Simulation summary

| Compound | Symmetry | Method | Remark | Bulk modulus [GPa] |
|---|---|---|---|---|
| ZnRhMg | P-62m, No. 189 | GGA-PBEsol | - | 112 |
| SnPdTe | F-43m, No. 216 | GGA-PBEsol | - | 85 |
| Mg5STe4 | R3m | PET-OMat-S (machine-learned potential) | - | 36 |
| Sc3YP4 | Pm-3m, No. 221 | GGA-PBEsol | - | 99 |
| Mn2GeTe4 | I-42m | r²SCAN | doubtful: it relaxed to a cell whose proportions differ from the given one's by over 8% | 25 |
| MgScPt2Ga2 | P-3m1 | GGA-PBEsol | - | 125 |
| Sb3AsO4F4 | P1, No. 1 | rVV10 | - | 20 |
| Ru2W5MoC2N2 | C2, No. 5 | GGA-PBEsol | - | 331 |